thermal ALD of Ru on Ru(10-15) from Ru(C6H6)(chd), then O2, doses: 10 Pa for 2 s then 100 Pa for 10 s, with 5 s purges, chd: 1,3-cyclohexadiene | a mean-field microkinetic model on rev-vdW-DF2 (worse than guessing on published processes) (remark: this model missed its lab check; every site acts as a step edge in the model; the precursor already loosens a ligand as it lands; the model has no sink for the precursor's carbon, so any that stays limits growth; saturation is unsure, as dense layers rebuild the surface; no growth of Ru, with solid RuO2 favoured; that may be false, as this functional puts deposition too far uphill) | net Ru gain per ALD cycle at a substrate temperature of 100 °C: 0.00 atoms/nm² | net Ru gain per ALD cycle at a substrate temperature of 200 °C: 0.00 atoms/nm²